Computed values

Formula  Space group  System  Method  Remark  Surface energy σ [J/m^2]
CuPdBa₂P₂  P6̄m2, #187  (112̄0) facet, t_film = 6.2 Å  r2SCAN  -  0.83
AlNaSe₂  C2/m, #12  (001) facet, t_film = 16.9 Å  PBEsol  -  0.48
Mo₂W₂Ta₃  P1̄, #2  (100) facet, t_film = 8.1 Å  MACE-MPA-0 (machine-learned potential)  -  3.19
HgRbSbSe₃  P2₁/c, #14  (001) facet, t_film = 4.2 Å  PBEsol+D3  doubtful: it includes the strain energy of another functional's geometry  0.43